Computed values

| crystal | case | method | remark | avg. Mg polar shift ∥ a [angstrom] | mean Mg polar displacement ⟨ub⟩ [angstrom] | average c-axis polar displacement of magnesium atoms [angstrom] | ionic dipole moment per unit volume from formal charges [μC/cm²] |
|---|---|---|---|---|---|---|---|
| rock-salt MgO with 2 Be for Mg in 16 formula units | lowest arrangement found, stress-free, space group Cc, pseudocubic axes a ≤ b ≤ c | DFT (LDA) | not checked against measurements; includes local shifts around the defects | 0.031 | 0.000 | 0.038 | 19.0 |